First-principles data

Formula & Space group & Case & Functional & Result \\
\hline
Ti₂LaSrO₆ & Pmn2₁, No. 31 & O-site H (H_{O}) (site 3 of 4), 1 in every 24 substituted & PBEsol & density of states within about 0.4 eV of the Fermi level 0.317 states/eV per atom \\
Sn₃Pd₂Ni₆Sb & Pmm2, No. 25 & - & HSE06 & formation energy -0.18 eV per atom \\